## Hf4NbC3N2 (space group Imm2), (010) surface, 9.0 Å film
r²SCAN results
density of states within about 0.2 eV of the Fermi energy: 0.230 states/eV per atom

## tetragonal CsTlClI (space group P4mm, #99), (110) face, film thickness 7.0 Å
PBE results
electron affinity (EA): 1.70 eV